1. Ti impurity at the hcp Ru (11-24)[1-100] symmetric tilt GB, substituting for Ru, 1.55 solute atoms per nm²: LAK + Landauer transport (remark: the same calculation in r2SCAN missed its lab check on pure metals' clean boundaries; may not be converged) specific resistance added to the clean boundary's -0.013 fΩ m², specific resistance 0.736 fΩ m², mean electron reflection probability 56.6 %, Landauer conductance per area 0.7686 ×10¹⁵ S/m²